Calculated properties

| Formula | Symmetry | Case | Functional | Result |
|---|---|---|---|---|
| ThMgIr4 | F-43m | 193Ir Mössbauer spectrum | r²SCAN | isomer shift at Ir nuclei with respect to a metallic Ir absorber 0.98 mm/s |
| Sr2TiIrO6 | Fm-3m | 193Ir Mössbauer spectrum | r²SCAN | isomer shift at Ir nuclei with respect to a metallic Ir absorber -0.94 mm/s; quadrupole splitting ΔE_Q of Ir 0.00 mm/s |
| La₂IrSi₃ | Fmmm, #69 | 193Ir Mössbauer spectroscopy | r²SCAN | isomer shift at Ir nuclei with respect to a metallic Ir absorber 0.71 mm/s |
| BaIrH₅ | Pna2₁, #33 | 193Ir Mössbauer spectroscopy | r²SCAN | isomer shift at Ir nuclei with respect to a metallic Ir absorber 0.14 mm/s |
| Zr₃Ir₂PdAl₃ | P6̄2m, #189 | 193Ir Mössbauer spectroscopy | r²SCAN | isomer shift at Ir nuclei with respect to a metallic Ir absorber 1.79 mm/s |
| Cs₂IrI₂Br₄ | I4/mmm, #139 | 193Ir Mössbauer spectroscopy | r2SCAN+rVV10 | isomer shift at Ir nuclei with respect to a metallic Ir absorber -1.31 mm/s |
| Rb₃IrF₈ | P6₃mc, #186 | 193Ir Mössbauer spectroscopy | r²SCAN | isomer shift at Ir nuclei with respect to a metallic Ir absorber -0.90 mm/s |
| La₈Ir₂In | C2/m, #12 | 193Ir Mössbauer spectroscopy | r²SCAN | isomer shift at Ir nuclei with respect to a metallic Ir absorber 2.82 mm/s |